Computed values

Al6C3N2 in R-3m / r2SCAN / formation energy from the elements: -0.7 eV/atom
Sm2Pd5Cu5 in Amm2, no. 38, no spin / r2SCAN / formation energy from the elements: -0.5 eV/atom
Zr2Co3Ga in P63/mmc, no. 194 / r2SCAN / formation energy from the elements: -0.4 eV/atom
AgNiF3 in Cmcm, no. 63 / r2SCAN / formation energy from the elements: -1.8 eV/atom
La4Pt3Te in Cmcm, no. 63 / r2SCAN / formation energy from the elements: -1.4 eV/atom
In24IrAs7Se24 in Cm, no. 8 / r2SCAN+rVV10 / formation energy from the elements: -0.5 eV/atom
DyRu2Si2 in I4/mmm, no. 139 / r2SCAN / formation energy from the elements: -1.0 eV/atom
CrSi in P213, no. 198 / r2SCANh / formation energy from the elements: -0.1 eV/atom [measured: formation enthalpy -15 kcal/mol, or -0.325 eV/atom (298 K)]
Hf4PdCu in Cmmm, no. 65 / r2SCAN / formation energy from the elements: -0.3 eV/atom
Pr2NiGa12 in P4/nbm, no. 125 / r2SCAN / formation energy from the elements: -0.4 eV/atom
β-B2O3 / r2SCAN / formation energy from the elements: -2.5 eV/atom [measured: B2O3 (hexagonal, P3121): formation enthalpy -1272.8 kJ/mol (298 K)]
IrSiTe in Pbca, no. 61 / r2SCAN / formation energy from the elements: -0.6 eV/atom